crystal  space group  theory  lightness (L*)  CIE 1976 a* coordinate  CIELAB b* (+ yellow, − blue)  colour coordinate C* (CIELAB)
Ba4SrGa5Sn  P-6m2  r²SCAN  77  1  3  3
LaPtAu11  C2/m  r²SCAN  80  0.00  5  5
PdRh2Zr3  P4/mmm  r²SCAN  73  9  18  20
Au4Tm  I4/m  r²SCAN  82  -1  4  4
Ir2CoV  P4/mmm  r²SCAN  86  0.00  -1  1
CuRh3La2  R-3m  r²SCAN  79  2  4  5
Co2FeTi8  C2/m  r²SCAN  80  -1  0.00  1
AuScAs2  P4/nmm  r²SCAN  78  5  1  5
BaMgPdSn2  P4/nmm  r²SCAN  71  -1  3  3
AlGaRu2  Fm-3m  r²SCAN  60  18  -14  23
Ga2MnHf  P4/mmm  r²SCAN  77  0.00  2  2
SnAu6AgBa2  C2/m  r²SCAN  82  -1  6  6
Ca3Ag4Si4  Immm  r²SCAN  71  1  4  4
SrCu6P2  P4/mmm  r²SCAN  74  2  8  8
ZrNi2Pt  P4/mmm  r²SCAN  83  0.00  0.00  0.00
Y5LaP6  C2/m  r²SCAN  65  2  0.00  2